Crystal & Symmetry & Method & Result \\
\hline
orthorhombic (NH$_{4}$)$_{2}$Cd$_{3}$(SO$_{4}$)$_{3}$(OH)$_{2}$·2H$_{2}$O & Cmc2$_{1}$, no. 36 & r2SCAN+rVV10 & mean Bader charge (N) -1.15 e; mean Bader charge (H) 0.56 e; mean Bader charge (Cd) 1.42 e; mean Bader charge (S) 4.06 e; mean Bader charge (O) -1.37 e \\
orthorhombic Rb$_{2}$KSnBr$_{5}$ & Cmc2$_{1}$, no. 36 & r2SCAN+rVV10 & mean Bader charge (Rb) 0.86 e; mean Bader charge (K) 0.84 e; mean Bader charge (Sn) 1.16 e; mean Bader charge (Br) -0.74 e \\
orthorhombic Ti$_{4}$AgBi & Cmmm, no. 65 & DFT (r2SCAN) & mean Bader charge (Ti) 0.57 e; mean Bader charge (Ag) -1.09 e; mean Bader charge (Bi) -1.19 e \\
orthorhombic LaZrS$_{3}$ & Cmcm, no. 63 & DFT (r2SCAN) & mean Bader charge (La) 1.85 e; mean Bader charge (Zr) 2.01 e; mean Bader charge (S) -1.29 e \\
orthorhombic Cs$_{2}$PdBrCl$_{3}$ & Amm2, no. 38 & r2SCAN+rVV10 & mean Bader charge (Cs) 0.86 e; mean Bader charge (Pd) 0.59 e; mean Bader charge (Br) -0.51 e; mean Bader charge (Cl) -0.60 e \\
Pt3V2S8 & Pbam & DFT (r2SCAN) & mean Bader charge (Pt) 0.25 e; mean Bader charge (V) 1.57 e; mean Bader charge (S) -0.49 e \\
monoclinic Rb$_{2}$VTeSe$_{2}$ & C2/m, no. 12 & r2SCAN+rVV10 & mean Bader charge (Rb) 0.81 e; mean Bader charge (V) 1.31 e; mean Bader charge (Te) -0.93 e; mean Bader charge (Se) -1.00 e \\
orthorhombic LiSb$_{3}$O$_{4}$I$_{2}$ & Amm2, no. 38 & DFT (r2SCAN) & mean Bader charge (Li) 0.92 e; mean Bader charge (Sb) 1.85 e; mean Bader charge (O) -1.32 e; mean Bader charge (I) -0.59 e \\